tetragonal MoPd2 (space group I4/mmm), copper substitutional on palladium, sublattice concentration 1/18; HISS; density of states N(E) averaged over approximately EF ± 0.4 eV 0.539 states/eV per atom
Mg4As3 (space group I-43d); PBEsol+SOC; density of states N(E) averaged over approximately EF ± 0.4 eV 0.491 states/eV per atom